Calculated properties

We ran HSE06 hybrid DFT on monoclinic Zr4CuPd3Al4 (P2/m) (remark: doubtful: the cells may be in different spin or electronic states, so their differences needn't come from the stated change) and found that its formation energy referenced to the Imma phases of ZrCuAl and ZrPdAl is -13.63 meV atom⁻¹.